Simulation summary

When the reaction O-Hf(NEtMe)3* + AcOH → O-Hf(NEtMe)2(OAc)* + HNEtMe (co-reactant's ligand exchange; following O-H* + Hf(NEtMe)4 → O-Hf(NEtMe)3* + HNEtMe; the grafted Hf is bonded to one O and one OH of the surface) on α-cristobalite SiO2(101) with 4.9 single Si-OH groups per nm² (1.63 nm² cell) is calculated with r2SCAN+rVV10 (remark: this method missed its lab check on barriers; a higher saddle may lie on the way; other bonds change too; the saddle may be that of another motion), the reverse barrier (from the adsorbed products) is 1.44 eV.